Simulation summary

formula; symmetry; system; theory; remark; result
Bi4Sb2SeTe8; Cm; 2D sheet, 2-layer stack; LDA; doubtful; electron affinity 4.7 eV
Nb2W8Mo; C2/m; -; vdW-DF3-opt2; -; calculated band gap 0.0 eV
ScNiC2; P4/nmm; (100) surface, 5.0 Å film; r2SCAN; -; "mean distance to the nearest neighbour 1.736 Å; distance between the film's outermost nuclei 3.414 Å; shortest distance between two atoms 1.311 Å"
Cu3Pd5; Cmmm; gold atom occupying a copper lattice site (Au_Cu) (next to 2 Cu and 10 Pd), 1 in every 12 substituted; HSE03; -; density of states within about 0.4 eV of the Fermi level 0.565 states/eV per atom
BrF6HgP; P1; -; rVV10; -; formation energy -2.1 eV/atom
CaCuS2ScTe; Cmcm; neutral copper interstitial (Cu_i), calculated in a cell of 36 atoms; HSE06; -; "calculated widest gap near the Fermi level 0.771 eV; calculated gap between filled and empty levels 0.000 eV"
HfZrTi2S8; P2/m; -; r2SCAN+D3(BJ); -; "density 4.152 g/cm³; mean distance to the nearest neighbour 2.455 Å; lattice constant a 6.115 Å; lattice constant b 3.531 Å; lattice constant c 11.52 Å; β of the conventional cell 90.08 °"
LaO6OsRb2; Fm-3m; zirconium atom occupying a lanthanum lattice site (Zr_La), 1 in every 4 substituted; r2SCAN+SOC; -; density of states within about 0.4 eV of the Fermi level 0.434 states/eV per atom